IrZn (P$\bar{6}$m2), no spin by r²SCAN → theoretical density 15.45 g/cm³, E$_{coh}$ 4.49 eV/atom, density of states at the Fermi energy 0.373 per eV per atom
Sc3Ge6SbTe12 (P-1) by r2SCAN+rVV10 → average volume per atom 29 A^3/atom
Ba$_2$Nb$_7$O$_8$S$_2$ (I4/mmm) by r²SCAN → formation energy per atom -2.4 eV/atom
ThHf$_2$N$_4$ (Cmcm) by r²SCAN → theoretical density 11.52 g/cm³, energy above the convex hull of competing phases -40 meV atom⁻¹, E$_{coh}$ 7.30 eV/atom, density of states at the Fermi energy 0.02 per eV per atom
NbO(AsO4) (P4/n), (001) surface by band alignment in G0W0 (on r2SCAN's bands) → quasiparticle ionisation energy (IE) from G_0W_0 10.74 eV, one-shot GW electron affinity at the most stable facet 5.39 eV
Cd$_3$SiO$_4$F$_2$ (Cmc2$_1$) by HSE06 → formation energy per atom -2.0 eV/atom
LiDyS2 (R-3m) by HSE06 (remark: 4f levels left out) → theoretical energy band gap 2.8 eV
Zn$_{13}$VO$_{14}$ (P3) by r²SCAN → bulk modulus B 145 GPa
Ca$_2$NiSi$_3$ (Fddd) by r²SCAN → average volume per atom 20 A^3/atom
V$_2$Ga$_5$(210) surface (P4/mbm) by r²SCAN → surface energy per unit area 1.4 J m-2
Zr$_2$Mo$_3$C$_5$ (Cmcm) by r²SCAN → formation energy per atom -0.4 eV/atom
AgCu$_3$I$_4$ (Pnma) by HSE06+D3 → formation energy per atom -0.3 eV/atom